- Zn2VN3 (Cmc21): DFT-r2SCAN electron density-of-states effective mass 0.85 m_0, electron effective mass in the lightest direction 0.69 m_0, effective electron mass mn* in the direction of largest mass 1.08 m_0, energy of the next band above the CBM at the same k-point, relative to the CBM 0.61 eV, valence-band DOS effective mass 2.13 m_0, mh* along the lightest direction 0.69 m_0
- HgMnS₂ (P4̄m2): r²SCAN+rVV10 electron density-of-states effective mass 0.24 m_0, electron effective mass in the lightest direction 0.24 m_0, effective electron mass mn* in the direction of largest mass 0.26 m_0, energy of the next band above the CBM at the same k-point, relative to the CBM 1.68 eV, valence-band DOS effective mass 6.96 m_0, mh* along the lightest direction 2.17 m_0
- MgZnAs₄ (F222): r²SCAN+rVV10 electron density-of-states effective mass 0.23 m_0, electron effective mass in the lightest direction 0.18 m_0, effective electron mass mn* in the direction of largest mass 0.31 m_0, energy of the next band above the CBM at the same k-point, relative to the CBM 0.35 eV, valence-band DOS effective mass 0.37 m_0, mh* along the lightest direction 0.19 m_0
- BiMg₃Br₃ (Pm3̄m): r²SCAN+rVV10 electron density-of-states effective mass 0.43 m_0, electron effective mass in the lightest direction 0.28 m_0, effective electron mass mn* in the direction of largest mass 0.28 m_0, energy of the next band above the CBM at the same k-point, relative to the CBM 0.00 eV, valence-band DOS effective mass 1.49 m_0, mh* along the lightest direction 0.62 m_0
- CaBe₂P₂ (P3̄m1): DFT-r2SCAN electron density-of-states effective mass 2.70 m_0, electron effective mass in the lightest direction 0.31 m_0, effective electron mass mn* in the direction of largest mass 6.45 m_0, energy of the next band above the CBM at the same k-point, relative to the CBM 2.58 eV, valence-band DOS effective mass 0.67 m_0, mh* along the lightest direction 0.29 m_0
- KFeSe₂ (I4̄m2): DFT-r2SCAN electron density-of-states effective mass 2.819 m_0, electron effective mass in the lightest direction 1.457 m_0, effective electron mass mn* in the direction of largest mass 13.667 m_0, energy of the next band above the CBM at the same k-point, relative to the CBM 0.44 eV, valence-band DOS effective mass 2.465 m_0, mh* along the lightest direction 0.632 m_0
- double perovskite Ba₂CdTeO₆: DFT-r2SCAN electron density-of-states effective mass 0.26 m_0, electron effective mass in the lightest direction 0.26 m_0, effective electron mass mn* in the direction of largest mass 0.26 m_0, energy of the next band above the CBM at the same k-point, relative to the CBM 3.62 eV, valence-band DOS effective mass 7.72 m_0, mh* along the lightest direction 2.50 m_0
- β-potassium bismuth sulfide: DFT-r2SCAN electron density-of-states effective mass 0.467 m_0, electron effective mass in the lightest direction 0.20 m_0, effective electron mass mn* in the direction of largest mass 3.24 m_0, energy of the next band above the CBM at the same k-point, relative to the CBM 1.42 eV, valence-band DOS effective mass 15.519 m_0, mh* along the lightest direction 1.215 m_0
- InSeCl (Pmmn): r²SCAN+rVV10 electron density-of-states effective mass 0.32 m_0, electron effective mass in the lightest direction 0.27 m_0, effective electron mass mn* in the direction of largest mass 0.45 m_0, energy of the next band above the CBM at the same k-point, relative to the CBM 0.28 eV, valence-band DOS effective mass 1.95 m_0, mh* along the lightest direction 0.25 m_0
- Ca₃GeSe₄ (R3m): r²SCAN+rVV10 electron density-of-states effective mass 0.24 m_0, electron effective mass in the lightest direction 0.18 m_0, effective electron mass mn* in the direction of largest mass 0.31 m_0, energy of the next band above the CBM at the same k-point, relative to the CBM 0.49 eV, valence-band DOS effective mass 0.22 m_0, mh* along the lightest direction 0.18 m_0
- alpha-BaCu₂Se₂: r²SCAN+rVV10 electron density-of-states effective mass 0.51 m_0, electron effective mass in the lightest direction 0.21 m_0, effective electron mass mn* in the direction of largest mass 1.73 m_0, energy of the next band above the CBM at the same k-point, relative to the CBM 0.15 eV, valence-band DOS effective mass 0.77 m_0, mh* along the lightest direction 0.27 m_0
- PbBr2 (R-3m): r²SCAN+rVV10 electron density-of-states effective mass 0.749 m_0, electron effective mass in the lightest direction 0.354 m_0, effective electron mass mn* in the direction of largest mass 4.11 m_0, energy of the next band above the CBM at the same k-point, relative to the CBM 1.68 eV, valence-band DOS effective mass 6.76 m_0, mh* along the lightest direction 1.324 m_0
- Ga₂AsSeI (Pmn2₁): DFT-r2SCAN electron density-of-states effective mass 0.18 m_0, electron effective mass in the lightest direction 0.14 m_0, effective electron mass mn* in the direction of largest mass 0.27 m_0, energy of the next band above the CBM at the same k-point, relative to the CBM 0.68 eV, valence-band DOS effective mass 1.82 m_0, mh* along the lightest direction 0.32 m_0
- BaSrS2 (R-3m): DFT-r2SCAN electron density-of-states effective mass 1.08 m_0, electron effective mass in the lightest direction 0.44 m_0, effective electron mass mn* in the direction of largest mass 0.45 m_0, energy of the next band above the CBM at the same k-point, relative to the CBM 3.26 eV, valence-band DOS effective mass 1.76 m_0, mh* along the lightest direction 0.96 m_0
- HgPSe₂S (P1̄): DFT-r2SCAN electron density-of-states effective mass 0.56 m_0, electron effective mass in the lightest direction 0.22 m_0, effective electron mass mn* in the direction of largest mass 1.56 m_0, energy of the next band above the CBM at the same k-point, relative to the CBM 0.58 eV, valence-band DOS effective mass 2.11 m_0, mh* along the lightest direction 0.52 m_0
- CaMnSn (P4/nmm): r²SCAN+rVV10 electron density-of-states effective mass 1.29 m_0, electron effective mass in the lightest direction 0.56 m_0, effective electron mass mn* in the direction of largest mass 0.87 m_0, energy of the next band above the CBM at the same k-point, relative to the CBM 0.13 eV, valence-band DOS effective mass 1.55 m_0, mh* along the lightest direction 0.31 m_0